Within PBEsol, CoLiNaO4Sn (P2/m, #10) is found to have a ΔHf of -1.5 eV atom⁻¹.
Within PET-OMAD-S+D3(BJ) (machine-learned potential), S6SnTiZr (P3m1, #156) (+1% [11-20] uniaxial strain) is found to have a volume of 20 Å3/atom.
Within r2SCAN, AgHTe (P21/m) is found to have a volume of 22 Å3/atom.
S4SnThTl2 (P2/m, #10) was studied in PBEsol (remark: doubtful), where its orientationally averaged electronic relative permittivity εr,∞ equals 10.24 and its n_avg (long-wavelength limit, mean over directions) equals 3.200.
Within SevenNet-0 (machine-learned potential), ordered Sr0.5Ca0.5Se2 (P2/c, #13) (remark: without LO-TO splitting) is found to have an ω_max(Γ) of 164 cm⁻¹.
CoPdAg2In (P3m1) (+2.4% biaxial strain in the (0001) plane) was studied in LDA (VWN), where its density of states within about 0.2 eV of the Fermi energy equals 1.384 states/eV per atom, its spin polarisation in the vicinity of the Fermi level equals -73.96 % and its largest single-site spin moment (m_max) equals 1.818 Bohr magnetons.
Within rVV10, AlBrHgS (P3m1, #156) is found to have a harmonic average of the effective mass of holes over crystal directions of 0.607 m0, a Hill shear modulus of 11.23 GPa, a Hill-averaged Young's modulus of 29.04 GPa, an elastic modulus C11 of 66.20 GPa and an elastic modulus C12 of 20.64 GPa.
Within SG4, HfCu2 (P6/mmm) (+1.5% biaxial strain in the (0001) plane) is found to have a softest optical mode frequency at q = 0 (negative if unstable) of 111.6 cm⁻¹.
GeSi8C (R3m) (+0.5% biaxial strain in the (10-10) plane) was studied in PBEsol, where its volume equals 18 Å3/atom.
ordered KTe0.5S1.5 (Cc, #9) was studied in r2SCAN, where its ΔHf equals -0.9 eV atom⁻¹.
Within SCAN+rVV10, AuCd2GaTe4 (I-42m, #121) is found to have a ΔHf of -0.3 eV atom⁻¹.
Within r2SCAN, Ag2GeS2Te (Cmc21, #36) is found to have a ΔHf of -0.2 eV atom⁻¹.
Within PET-OMat-S (machine-learned potential), AuCu4Hf (F-43m, #216) ((001) in-plane biaxial strain of -1%) is found to have a volume of 14 Å3/atom.
Within PBEsol, GaInO7Zn4 (P63/mmc, #194) ((11-20) in-plane biaxial strain of -3.6%) (remark: doubtful) is found to have a static dielectric constant of 11.
copper selenite (CuSeO3) (P21/m, #11) was studied in PBEsol, where its ΔHf equals -0.5 eV atom⁻¹. Experimentally, CuSeO3 (orthorhombic, Pbca) has a formation enthalpy of -431.5 kJ/mol (298 K).
AgCs2F6Ga (P-3m1, #164) was studied in TASK, where its calculated smallest valence-to-conduction band gap at the same k-point equals 5.268 eV.
Within HSE12s, Na4Ag2PSb (Amm2) (remark: doubtful) is found to have a me* of 0.31 m0.
Within LDA, Al2GaLuO6 (R3m, #160) is found to have a calculated band gap of 3.0 eV.
Within PBEsol, GeSc2Se4 (Fd-3m, #227) is found to have a softest optical mode frequency at q = 0 (negative if unstable) of 65.90 cm⁻¹ and a linear birefringence (e-ray index minus o-ray index) of 0.000.
Within PBEsol, Na2S2Sr (P-3m1, #164) is found to have a harmonic average of the effective mass of holes over crystal directions of 1.627 m0, a Hill shear modulus of 23.55 GPa, a Hill-averaged Young's modulus of 58.93 GPa, an elastic modulus C11 of 71.16 GPa and an elastic modulus C12 of 25.41 GPa.
AsCa4OSb (I4mm, #107) ((100) in-plane biaxial strain of -0.8%) was studied in evGW@r2SCAN, where its calculated band gap equals 2.5 eV.
CoDySi3 (I4mm, #107) (constrained to the DyIrSi3 lattice) was studied in PBEsol, where its net magnetization equals 0.9 μB per atom.
Ti2NbSi2 (P4/mbm) (-1.5% uniaxial strain along [110]) was studied in HSE06, where its volume equals 15 Å3/atom.
Within LDA, K2BaO2 (P-3m1) is found to have a me* of 0.38 m0.
Within LDA, AlMo2W (P4/mmm, #123) is found to have a volume of 15 Å3/atom.
BaCaAuAg (Amm2) was studied in r2SCAN, where its density of states within about 0.2 eV of the Fermi energy equals 0.626 states/eV per atom, its mean Fermi velocity ⟨vF⟩ equals 4.614 10⁵ m/s, its direction-averaged ωp equals 3.836 eV and its ⟨ρλ⟩ (orientational average) equals 18.44 10⁻¹⁶ Ω m².
Within PET-OMat-S (machine-learned potential), AuPdZr4 (P4/mmm, #123) (remark: without LO-TO splitting) is found to have an ω_max(Γ) of 200 cm⁻¹.
Within LDA, CsKNaSb (P-3m1, #164) is found to have a volume of 38 Å3/atom.
MgZrZn6 (P4/mmm) was studied in r2SCAN, where its volume equals 16 Å3/atom.
Within SCAN, CuKLi4O2Se (P4/mmm, #123) (remark: doubtful: it includes the strain energy of another functional's geometry) is found to have a ΔHf of -1.4 eV atom⁻¹.
Within LDA (VWN), InO2Rb (R3m, #160) (remark: doubtful) is found to have a harmonic average of the effective mass of holes over crystal directions of 1.854 m0.
Within SevenNet-0 (machine-learned potential), Ti3C2Sn MAX phase (P63/mmc) is found to have a volume of 13 Å3/atom.